formula & case & method & remark & defect level (+3/+1) above EV of 4H-SiC [eV] & defect level (+1/0) above EV of 4H-SiC [eV] \\
\hline
C vacancy with added H near the interface of nitrided SiO2 on the polar faces of 4H-SiC & interface 1, nitrided SiO2 against the Si face ((0001)) of 4H-SiC, 3.8 Å into the 4H-SiC & DFT (r2SCAN) & one site in one model; the same calculation in HSE06 missed its lab check & 0.31 & 1.50 \\